With r2SCAN+rVV10, we obtain for the (021) surface of InGeTe<sub>2</sub> (P2<sub>1</sub>/c, #14) a work function φ of 4.61 eV.
With DFT-HSE06, we obtain for ZnSn3O7 (Pmn21) a theoretical direct band gap of 2.94 eV.